Crystal	Space group	System	Functional	Remark	Result
4H-SiC	-	Ga_Si–Cl_C center, 4H polytype, charge +1, spin 1/2, on the hexagonal site of C and the hexagonal site of Si, about Cs symmetry, nucleus: Cl with 3 Si at 2.22 to 2.47 Å and 1 Ga at 2.36 Å, part of the defect, 2.47 Å from the atom with the most spin	PBEsol on HSE06 geometries	the sign means little, as η is near 1	quadrupolar coupling constant CQ of chlorine-35 12.1 MHz
Ir	Fm-3m, #225	(111) cleavage through a layer of substitutional Se on Ir sites, 3.91 Se per nm² or 1 per 4 primitive cells of the plane, neutral cell, cut between atomic planes 2.22 Å apart	DFT-r2SCAN	not checked against measurements	Griffith work of fracture after relaxation (both fracture surfaces together) 3.21 J/m^2